{"formula": "low-density amorphous InGaZnO₄ (5.53 g/cm³)", "case": "Ga atom (bonded to 4 O; 3.61 Å from the defect) at interstitial H (charge -1; as a hydroxyl; nearest metals Zn at 2.4 Å, Zn at 2.5 Å, Zn at 2.6 Å, In at 3.3 Å and Ga at 3.4 Å)", "xc": "HSE06 on r2SCAN geometries", "remark": "such values missed their lab check; a learned potential made the glass; it may ionize in a larger cell; metals trap two of the electrons, and in HSE06 such forms are almost never as stable as charge +1; includes a lasting rearrangement of the glass", "gallium-71 quadrupolar coupling C_Q [MHz]": -9.8}
{"formula": "amorphous form of Ga₂O₃", "case": "Ga atom (bonded to 6 O; to 5 O without the defect; 3.75 Å from the defect) at an O vacancy holding one H (charge -1; as H on metal; the missing O was bonded to 3 Ga; nearest metals Ga at 1.7 Å, Ga at 1.9 Å, Ga at 2.2 Å, Ga at 2.7 Å and Ga at 3.2 Å)", "xc": "r²SCAN", "remark": "such values missed their lab check; a learned potential made the glass; metals trap two of the electrons, and in HSE06 such forms are almost never as stable as charge +1", "gallium-71 quadrupolar coupling C_Q [MHz]": 22.5, "EFG asymmetry parameter η": 0.13}